First-principles data

amorphous indium gallium zinc oxide with an atomic ratio of In:Ga:Zn = 1:2:1, Ga atom (bonded to 4 O; 3.99 Å from the defect) at an O vacancy holding one H (charge +1; as H on metal; the missing O was bonded to 1 In, 1 Ga and 1 Zn; nearest metals Zn at 2.0 Å, Ga at 2.0 Å, In at 2.9 Å, Ga at 3.1 Å and Ga at 3.2 Å) / HSE06 on r2SCAN geometries (remark: such values missed their lab check; a learned potential made the glass) / quadrupole coupling C_Q of ⁷¹Ga: -11.4 MHz
amorphous In-Ga-O with In:Ga = 1:5, Ga atom (bonded to 4 O; to 5 O without the defect; 2.52 Å from the defect) at an O vacancy holding one H (charge +1; as H on metal; the missing O was bonded to 4 Ga; nearest metals Ga at 1.9 Å, Ga at 2.2 Å, Ga at 2.3 Å, Ga at 2.5 Å and Ga at 3.3 Å) / DFT-r2SCAN (remark: such values missed their lab check; a learned potential made the glass) / quadrupole coupling C_Q of ⁷¹Ga: -19.2 MHz / field-gradient asymmetry η: 0.69
amorphous indium gallium zinc oxide with an atomic ratio of In:Ga:Zn = 1:3:6, Ga atom (bonded to 4 O; 3.90 Å from the defect) at an O vacancy (charge 0; the missing O was bonded to 1 Ga and 3 Zn; nearest metals Zn at 1.5 Å, Ga at 2.2 Å, Zn at 2.4 Å, Zn at 2.6 Å and Ga at 3.1 Å) / LAK on r2SCAN geometries (remark: such values missed their lab check; a learned potential made the glass; it may ionize in a larger cell) / quadrupole coupling C_Q of ⁷¹Ga: 11.6 MHz
amorphous Ga-Zn oxide (Ga:Zn = 2:1), Ga atom (with a share of the trapped electrons; neighbours O at 1.86, 1.87 and 1.92 Å; nearest metal Ga at 2.43 Å; 1.75 Å from the defect) at an O vacancy (charge 0; the missing O was bonded to 2 Ga and 1 Zn; nearest metals Ga at 1.4 Å, Ga at 1.7 Å, Zn at 2.3 Å, Ga at 3.1 Å and Ga at 3.1 Å) / HSE06 on r2SCAN geometries (remark: such values missed their lab check; a learned potential made the glass) / quadrupole coupling C_Q of ⁷¹Ga: 11.9 MHz / field-gradient asymmetry η: 0.71
amorphous In-Ga-Zn oxide (In:Ga:Zn = 2:1:3), Ga atom (bonded to 5 O; to 4 O without the defect; 3.85 Å from the defect) at interstitial H (charge -1; as H on metal; nearest metals Zn at 1.7 Å, Zn at 1.9 Å, Zn at 2.5 Å, Zn at 2.8 Å and Zn at 3.1 Å) / HSE06 on r2SCAN geometries (remark: such values missed their lab check; a learned potential made the glass; usually not the lowest form at this charge; includes a lasting rearrangement of the glass) / quadrupole coupling C_Q of ⁷¹Ga: -7.9 MHz
amorphous Ga-Zn-O with Ga:Zn = 1:2, Ga atom (bonded to 4 O; 2.66 Å from the defect) at interstitial H (charge -1; as a hydroxyl; nearest metals Ga at 2.3 Å, Zn at 2.4 Å, Ga at 2.6 Å, Ga at 2.7 Å and Zn at 2.8 Å) / LAK on r2SCAN geometries (remark: such values missed their lab check; a learned potential made the glass; it may ionize in a larger cell; metals trap two of the electrons, and in HSE06 such forms are almost never as stable as charge +1) / quadrupole coupling C_Q of ⁷¹Ga: -20.2 MHz
amorphous Ga-Zn-O with Ga:Zn = 5:1, Ga atom (bonded to 5 O; 3.89 Å from the defect) at an O vacancy (charge 0; the missing O was bonded to 2 Ga and 1 Zn; nearest metals Ga at 1.6 Å, Ga at 1.7 Å, Zn at 2.6 Å, Ga at 3.0 Å and Ga at 3.3 Å) / DFT-r2SCAN (remark: such values missed their lab check; a learned potential made the glass) / quadrupole coupling C_Q of ⁷¹Ga: -5.7 MHz / field-gradient asymmetry η: 0.61
amorphous indium gallium zinc oxide with an atomic ratio of In:Ga:Zn = 1:4:1, Ga atom (bonded to 4 O at 1.81 to 1.89 Å), defect-free, quenched sample 7 / r2SCAN with semicore states (remark: such values missed their lab check; a learned potential made the glass) / quadrupole coupling C_Q of ⁷¹Ga: 12.8 MHz